DFT results

Crystal & Case & Method & Remark & Quadrupole coupling C_Q of ¹⁷O [MHz] \\
\hline
low-density a-InGaZnO$_4$ model with ρ = 5.53 g·cm⁻³ & O atom (bonded to 1 In, 1 Ga and 1 Zn; 2.67 Å from the defect) at an O vacancy holding one H (charge +1; as H on metal; the missing O was bonded to 1 In, 2 Ga and 1 Zn; nearest metals Ga at 1.7 Å, In at 2.5 Å, Ga at 2.6 Å, Zn at 2.7 Å and Ga at 3.4 Å) & HSE06 on r2SCAN geometries & such values missed their lab check; a learned potential made the glass & 5.31 \\